DFT results

Crystal	Space group	Case	Method	Remark	Result
Sc₃CoIn₃Ge₂	#189	-	PBEsol	-	bulk elastic modulus 96 GPa
Ge₂Zn₂SeTe₃	#156	on the lattice of Sn2Zn2SeTe3	HSE06	-	calculated energy gap 0.67 eV
La₂Au₆Tl	#164	-	PBEsol	without LO-TO splitting	highest Γ-point phonon frequency 146 cm⁻¹
Bi₂Si₂O₇	#12	-0.5% biaxial strain in the (001) plane	mBJ	-	hole eff. mass (directional harmonic avg.) 1.043 mₑ
TiPt₂S₃Se₃	#156	+1.6% biaxial strain in the (0001) plane	r2SCAN+D3(BJ)	-	average volume per atom 20.7 Å³ per atom
Cu₄Hg₂SnGeSe₈	#38	-	r²SCAN	-	lattice parameter along the a axis 8.252 Å; b-axis lattice constant 8.251 Å; c lattice constant 11.27 Å; mass density 6.397 g/cc; average distance from each atom to its closest neighbor 2.458 Å; minimum first-shell distance around Se 2.411 Å
WO₃	#60	-	PBEsol	doubtful: the result may have an error that comes from the set-up or the analysis	hole eff. mass (directional harmonic avg.) 1.777 mₑ
Pt₅S₈Se₂	#164	+1% uniaxial strain along [1-100]	r2SCAN+D3(BJ)	-	average volume per atom 19.0 Å³ per atom